Simulation summary

Task: estimate the r2SCAN+rVV10 result for single-layer α-In2Se3-structured Al2S2Se with atomic planes S/Al/Se/Al/S from the bottom up (uniform polarization reversal at fixed lattice, starting with the fourfold metal below and sixfold above, s is the path length over all atoms) (remark: not checked against measurements).
Answer: energy relative to the initial state at s = 2.02 Å 53.6 meV per 5-atom cell and energy relative to the initial state at s = 2.32 Å 47.2 meV per 5-atom cell